Computed values

formula; symmetry; system; functional; remark; result
monoclinic HfO2; P21/c; Ag on Hf's site, charge +2, spin 1/2, about C1 symmetry, nucleus: O with 1 Ag at 2.10 Å and 3 Hf at 2.23 to 2.50 Å, 2.56 Å from the atom with the most spin; DD-PBE0 on HSE06 geometries; -; "isotropic ¹⁷O hyperfine coupling a -14.3 MHz; axial ¹⁷O hyperfine coupling b (A∥ = a + 2b) -10.6 MHz; quadrupole coupling eQVzz/h of ¹⁷O -7.70 MHz; net spin on the atom (in its Voronoi cell) 0.077 electrons"
monoclinic zirconia; -; F_{O}–Ti_{Zr} pair, charge -1, spin 1, on the O site with 3 Zr at a mean 2.09 Å, about C1 symmetry, nucleus: O with 3 Zr at 2.12 to 2.20 Å and 1 Ti at 2.29 Å, 2.29 Å from the atom with the most spin; r2SCAN on HSE06 geometries; in a test radical the isotropic part was over 25% off the all-electron value; "isotropic ¹⁷O hyperfine coupling a 0.52 MHz; axial ¹⁷O hyperfine coupling b (A∥ = a + 2b) 0.54 MHz"
β-Ga2O3; C2/m; Mo on Ga's site, charge +2, spin 1/2, on the Ga site with 6 O at a mean 2.00 Å, about Cs symmetry, nucleus: O with 2 Ga at 1.89 to 2.07 Å and 1 Mo at 1.91 Å, 1.91 Å from the atom with the most spin, mean of 2 alike; PBEsol on HSE06 geometries; -; "isotropic ¹⁷O hyperfine coupling a 2.84 MHz; axial ¹⁷O hyperfine coupling b (A∥ = a + 2b) -7.69 MHz; quadrupole coupling eQVzz/h of ¹⁷O -2.03 MHz; net spin on the atom (in its Voronoi cell) 0.048 electrons"
alpha-alumina; R-3c; C_{Al}–C_{O} pair, charge 0, spin 1/2, about C1 symmetry, nucleus: O with 4 Al at 1.83 to 2.00 Å, 2.6 Å from the atom with the most spin; r2SCAN on HSE06 geometries; in a test radical the isotropic part was over 25% off the all-electron value; "isotropic ¹⁷O hyperfine coupling a -32.9 MHz; axial ¹⁷O hyperfine coupling b (A∥ = a + 2b) -9.48 MHz"
HZO; Pc; Y_{Hf}–v_{O} pair, polar orthorhombic phase, Hf and Zr in alternate (001) planes, charge 0, spin 1/2, on the O site with 2 Hf and 1 Zr at a mean 2.11 Å, about C1 symmetry, nucleus: O with 2 Zr at 2.08 to 2.19 Å, 1 Hf at 2.10 Å and 1 Y at 3.02 Å, 4.75 Å from the atom with the most spin; HSE06; -; "isotropic ¹⁷O hyperfine coupling a -9.64 MHz; axial ¹⁷O hyperfine coupling b (A∥ = a + 2b) -2.94 MHz; quadrupole coupling eQVzz/h of ¹⁷O -1.28 MHz; field-gradient asymmetry η 0.85; net spin on the atom (in its Voronoi cell) 0.039 electrons; net s spin on the atom (in its PAW sphere) 0.001 electrons"